Calculated properties

formula	symmetry	case	theory	result
h-BN	P63/mmc	vacancy of B next to interstitial H, at the measured lattice, charge 0, spin 1, about C2v symmetry, nucleus: N with 1 H at 1.02 Å and 2 B at 1.42 Å, 2.76 Å from the atom with the most spin	DD-PBE0 on HSE06 geometries	isotropic ¹⁴N hfcc 6.71 MHz; dipolar hyperfine coupling T of ¹⁴N (A∥ = A_iso + 2T) 2.19 MHz; ¹⁴N quadrupole coupling constant e²qQ/h 1.82 MHz; N↑ − N↓ in the atom's Voronoi cell 0.058 electrons
IrSi (iridium monosilicide)	Pnma	nitrogen trapped by the silicon vacancy, N coordination: 4 Ir, host Ir off-site	DFT-r2SCAN	closest N-Ir contact 1.99 angstrom; off-center displacement of N from the vacancy at the nearest ideal Si site 1.02 angstrom; N displacement from the center of the nearest Ir vacancy 2.8 angstrom